Simulation summary

## monoclinic francium rubidium potassium hydride (Fr2RbK3H6) (Cm, No. 8)
GGA-PBEsol results
energy of formation: -0.16 eV/atom

## TaRhNiAu (I$\bar{4}$m2)
WC results
energy of formation: -0.32 eV/atom

## BaLaCuS$_3$ (Cmcm)
GGA-PBEsol results
energy of formation: -1.78 eV/atom

## Zn$_3$N$_2$ (P6$_3$/mmc)
MACE-MPA-0 (machine-learned potential) results
energy of formation: 0.08 eV/atom
experimental value: Zn3N2 (cubic D5_3 type, Ia-3): formation enthalpy = -0.046 eV/atom (298 K)

## Mo$_3$SSe$_4$Te (Cm)
PET-OMat-S+D3(BJ) (machine-learned potential) results
energy of formation: -0.66 eV/atom

## Ta$_5$Ni$_2$ (I4/mmm)
DFT-LDA results
remark: doubtful: it includes the strain energy of another functional's geometry
energy of formation: -0.11 eV/atom

## ZnAlGaO$_4$ (Imma)
GGA-PBEsol results
energy of formation: -2.27 eV/atom

## KCO$_3$ (R$\bar{3}$c)
GGA-PBEsol results
energy of formation: -1.42 eV/atom

## Be$_2$Ge$_2$P$_3$As (C2)
r²SCAN results
energy of formation: -0.32 eV/atom

## Al$_4$N$_3$As (R$\bar{3}$m)
HSE results
energy of formation: -0.75 eV/atom

## Ra4As3PH4 (R3m)
PET-MAD-S 1.6 (machine-learned potential) results
energy of formation: -0.73 eV/atom

## RbNaZn$_2$Sb$_2$ (P$\bar{3}$m1)
r²SCAN results
energy of formation: -0.46 eV/atom